DFT results

With transition-state theory on rev-vdW-DF2//r²SCAN+rVV10, we obtain for the reaction MoCl5 → MoCl4* + Cl* at a full inhibitor layer of phenylphosphonic acid (bound by PhPO3H2 + OH* → PC6H6O3* + H2O; 3.6 per nm²) on amorphous Al2O3 with 7.2 OH per nm² (1.11 nm² cell, gas at 10 Pa) (remark: not checked against measurements; a higher saddle may lie on the way; an unconfirmed saddle; one patch of a glass that a learned potential made; the slab has a lower form; with estimated vibrations) a log10 of the forward rate constant from the adsorbed state (s⁻¹) at 400 °C of -12.5.
Calculations on the reaction AlCl3 → AlCl* + Cl* + Cl* (in which further bonds part too) on clean (110) facet of Mo (supercell area 1.12 nm², p_gas = 10 Pa) with transition-state theory on optB88-vdW//r²SCAN+rVV10 (remark: r2SCAN+rVV10 missed its lab check on sticking probabilities; the saddle may be that of another motion; with estimated vibrations) yield a log10 of the forward rate constant from the adsorbed state (s⁻¹) at 250 °C of 10.0.
With transition-state theory on rev-vdW-DF2//r²SCAN+rVV10, we obtain for the reaction Hf(NMe2)4 → C8H23HfN4* + H* (by C-H scission; Hf(NMe2)4 = tetrakis(dimethylamido)hafnium) at a full inhibitor layer of 3-hexyne (bound by hexyne → C6H9* + H*; 2.6 per nm²) on bare C54-TiSi2(001) (1.57 nm² cell, gas at 10 Pa) (remark: not checked against measurements; the slab has a lower form; with estimated vibrations) a log10 of the forward rate constant from the adsorbed state (s⁻¹) at 250 °C of -5.9 and a log10 of the reactive sticking coefficient at 250 °C of -20.9.
With transition-state theory on ωB97M-V//r²SCAN+rVV10, we obtain for the reaction Mo(cht)(CO)2* + H2 → MoH(CO)2(cht·H)* (with further changes of bonds) on amorphous Ta2O5 at an OH density of 4.7 per nm² with adsorbed Mo(cht)(CO)2*, formed by loss of CO from Mo(cht)(CO)3 (supercell area 1.27 nm², p_gas = 10 Pa) (remark: not checked against measurements; a higher saddle may lie on the way; one patch of a glass that a learned potential made; other bonds change too; the slab has a lower form) a log10 of the forward rate constant from the adsorbed state (s⁻¹) at 250 °C of -4.4.
With transition-state theory on optB88-vdW//r²SCAN+rVV10, we obtain for the reaction O-[C5H10F3Si]* + Ru(EtCp)2 → O-Ru(EtCp)* + [C5H10F3Si]EtCp (Ru(EtCp)2 = bis(ethylcyclopentadienyl)ruthenium) at a full inhibitor layer of (dimethylamino)dimethyl(3,3,3-trifluoropropyl)silane (bound by SiMe2(C2H4CF3)(NMe2) + H* → SiC5H10F3* + C2H7N; 2.1 per nm²) on non-crystalline SiO2 with 4.1 surface OH groups per square nanometer (supercell area 1.45 nm², p_gas = 10 Pa) (remark: not checked against measurements; a higher saddle may lie on the way; one patch of a glass that a learned potential made; the slab has a lower form; with estimated vibrations) a log10 of the forward rate constant from the adsorbed state (s⁻¹) at 250 °C of -22.2.
With transition-state theory on optB88-vdW//r²SCAN+rVV10, we obtain for the reaction O-H* + HfCl4 → O-HfCl3* + HCl at a full inhibitor layer of butanoic acid (bound by nPrCOOH + OH* → C4H7O2* + H2O; 5.0 per nm²) on non-crystalline HfO2 with 6.7 surface OH groups per square nanometer (supercell area 1.19 nm², p_gas = 10 Pa) (remark: not checked against measurements; a lower path may exist; from a constrained structure, not a true saddle; one patch of a glass that a learned potential made; with estimated vibrations) a log10 of the forward rate constant from the adsorbed state (s⁻¹) at 250 °C of -20.4.
Calculations on the reaction O-H* + Ru(EtCp)2 → O-Ru(EtCp)* + EtCpH (Ru(EtCp)2 = bis(ethylcyclopentadienyl)ruthenium) at a full inhibitor layer of pyridine (bound by pyridine → pyridine*; 1.9 per nm²) on disordered RuO2 layer on Ru(0001), with 3.8 OH per nm² (a model of ruthenium's native oxide) (1.57 nm² cell, gas at 10 Pa) with transition-state theory on optB88-vdW//r²SCAN+rVV10 (remark: not checked against measurements; an unconfirmed saddle; its electronic state is in doubt; one patch of a glass that a learned potential made; the reference layer relaxed to a lower form; with estimated vibrations) yield a log10 of the forward rate constant from the adsorbed state (s⁻¹) at 250 °C of -3.7.
Calculations on the reaction HfCp(NMe2)3 → Hf(C5H5)(NMe2)2* + NMe2* (HfCp(NMe2)3 = (cyclopentadienyl)tris(dimethylamido)hafnium) at a full inhibitor layer of butyltrihydroxysilane (bound by Si(nBu)(OH)3 → SiC4H11O3* + ½ H2; 5.1 per nm²), less one molecule per cell, on bare Ru(0001) (1.57 nm² cell, gas at 10 Pa) with transition-state theory on rev-vdW-DF2//r²SCAN+rVV10 (remark: not checked against measurements; from a constrained structure, not a true saddle; the reference layer relaxed to a lower form; with estimated vibrations) yield a log10 of the forward rate constant from the adsorbed state (s⁻¹) at 250 °C of -42.3.
With transition-state theory on rev-vdW-DF2//r²SCAN+rVV10, we obtain for the reaction SiMe2Cl2 → C2H5Cl2Si* + H* (by C-H scission; SiMe2Cl2 = dichlorodimethylsilane) on clean (111) facet of Cu (supercell area 0.88 nm², p_gas = 10 Pa) (remark: this method missed its lab check on sticking probabilities; with estimated vibrations) a log10 of the forward rate constant from the adsorbed state (s⁻¹) at 250 °C of -1.1.
With transition-state theory on optB88-vdW//r²SCAN+rVV10, we obtain for the reaction AlMe3 → C3H8Al* + H* (by C-H scission; AlMe3 = trimethylaluminium) at a full inhibitor layer of bis(dimethylamino)dimethylsilane (bound by SiMe2(NMe2)2 → SiC4H12N* + C2H6N*; 1.3 per nm²) on clean (110) facet of W (supercell area 1.48 nm², p_gas = 10 Pa) (remark: not checked against measurements; a higher saddle may lie on the way; from a constrained structure, not a true saddle; the top may be a constrained point on the way into the layer; with estimated vibrations) a log10 of the forward rate constant from the adsorbed state (s⁻¹) at 250 °C of 0.0.
With transition-state theory on rev-vdW-DF2//r²SCAN+rVV10, we obtain for the reaction O-H* + Ru(PhEt)(Et-chd) → O-Ru(Et-chd)(PhEt·H)* (Ru(PhEt)(Et-chd) = (1-ethyl-1,4-cyclohexadiene)(ethylbenzene)ruthenium) on non-crystalline InGaZnO4 with 6.9 surface OH groups per square nanometer (supercell area 1.16 nm², p_gas = 10 Pa) (remark: this method missed its lab check on sticking probabilities; a higher saddle may lie on the way; a lower path may exist; an unconfirmed saddle; crowded by its periodic images; from a constrained structure, not a true saddle; one patch of a glass that a learned potential made; the slab has a lower form; with estimated vibrations) a log10 of the forward rate constant from the adsorbed state (s⁻¹) at 250 °C of 0.4.
With transition-state theory on rev-vdW-DF2//r²SCAN+rVV10, we obtain for the reaction [C6H17N2Si]* + Ru(EtCp)2 → EtCp* + [C6H17N2Si]Ru(EtCp)* (Ru(EtCp)2 = bis(ethylcyclopentadienyl)ruthenium) at a full inhibitor layer of bis(dimethylamino)dimethylsilane (bound by SiMe2(NMe2)2 → SiC6H17N2* + ½ H2; 0.7 per nm²) on clean (0001) facet of Co (supercell area 1.47 nm², p_gas = 10 Pa) (remark: not checked against measurements; from a constrained structure, not a true saddle; with estimated vibrations) a log10 of the forward rate constant from the adsorbed state (s⁻¹) at 250 °C of -7.9.
Calculations on the reaction Mo(CO)6 → Mo(CO)5* + CO* at a full inhibitor layer of hexafluoroacetylacetone (enol) (bound by Hhfac → C5HO2F6* + ½ H2; 2.8 per nm²) on clean TiN(100) surface (supercell area 1.78 nm², p_gas = 10 Pa) with transition-state theory on optB88-vdW//r²SCAN+rVV10 (remark: not checked against measurements; from a constrained structure, not a true saddle; its electronic state is in doubt; with estimated vibrations) yield a log10 of the forward rate constant from the adsorbed state (s⁻¹) at 250 °C of -37.5.
With transition-state theory on rev-vdW-DF2//r²SCAN+rVV10, we obtain for the reaction Ge-H* + MoO2Cl2 → Ge-(MoO2Cl2·H)* on OH/H-terminated Si0.5Ge0.5(100) (Si-OH and Ge-H on every dimer, alternating from side to side along the row) (supercell area 1.22 nm², p_gas = 10 Pa) (remark: this method missed its lab check on sticking probabilities; a lower, reacted state exists; one random arrangement of the alloy; with estimated vibrations) a log10 of the forward rate constant from the adsorbed state (s⁻¹) at 250 °C of 7.7.
With transition-state theory on optB88-vdW//r²SCAN+rVV10, we obtain for the reaction Mo(cht)(CO)3 → MoC10H8O3* (in which its C bonds to the surface's N; Mo(cht)(CO)3 = tricarbonyl(cycloheptatriene)molybdenum) on uncovered cubic TaN(100) in a distorted form (supercell area 1.54 nm², p_gas = 10 Pa) (remark: r2SCAN+rVV10 missed its lab check on sticking probabilities; a structure isn't fully relaxed; its electronic state is in doubt; the adsorbed molecule has a nearly broken bond; the ideal slab's distortion is peculiar to this cell; with estimated vibrations) a log10 of the forward rate constant from the adsorbed state (s⁻¹) at 250 °C of -2.9.
Calculations on the reaction Ru(tmm)(CO)3 → Ru(tmm)(CO)2* + CO (Ru(tmm)(CO)3 = tricarbonyl(trimethylenemethane)ruthenium) at a full inhibitor layer of aniline (bound by aniline + OH* → C6H6N* + H2O; 3.6 per nm²), less one molecule per cell, on native oxide of Co metal (wurtzite CoO(0001) model, 5.7 bridging OH groups per nm²) (supercell area 1.40 nm², p_gas = 10 Pa) with transition-state theory on HSE06-D3(BJ)//r²SCAN+rVV10 (remark: not checked against measurements; from a constrained structure, not a true saddle; with estimated vibrations) yield a log10 of the forward rate constant from the adsorbed state (s⁻¹) at 250 °C of -7.2.